DFT results

compound, symmetry, system, theory, remark, result
Ir7RhNi2, P3m1, "+3% uniaxial strain along [0001], other dimensions held", hybrid DFT (HSE06), "doubtful: the average over energy may be far from the value at the Fermi level itself, and can even change the other way", density of states within about 0.2 eV of the Fermi level 0.923 states/eV per atom
Ta2ZrC3, I4/mmm, +1.2% uniaxial strain along [100], DFT (r2SCAN), -, theoretical band gap 0.00 eV
Al4Ga4TeSe7, P3m1, -0.75% biaxial strain in the (0001) plane, rev-vdW-DF2, -, volume 25.4 Å³ per atom
ZnCdPb2Se4, Pm, -, BLYP, doubtful: it includes the strain energy of another functional's geometry, formation energy -0.58 eV per atom